Calculated properties

NH3 on F-terminated monoclinic HfO2(-111), 18.3 F per nm², molecular adsorbate, areal density 0.76 nm⁻² by r²SCAN+rVV10 (remark: the surface is metastable, as it has a lower form; a bond of the surface opens) → closest bonding distance of adsorbate N to surface Hf 2.36 Å, closest H···F hydrogen-bonding contact, adsorbate N-H as donor 1.90 Å, largest Δd(N-H) on adsorption 0.006 Å